{"formula": "MnPS3", "sg": "P-31m, #162", "xc": "r²SCAN+rVV10", "VB1–VB2 splitting in the spin channel of the VBM [eV]": 0.00}
{"formula": "Mn2CaRb3Cl9", "sg": "P-3m1, #164", "xc": "r²SCAN+U+rVV10", "VB1–VB2 splitting in the spin channel of the VBM [eV]": 0.00}
{"formula": "C14H14Cl2CuN2", "sg": "P-1, #2", "xc": "r²SCAN+rVV10", "VB1–VB2 splitting in the spin channel of the VBM [eV]": 0.00}
{"formula": "NbTaCrO6", "sg": "P4_2nm, #102", "xc": "r²SCAN+U", "VB1–VB2 splitting in the spin channel of the VBM [eV]": 0.03}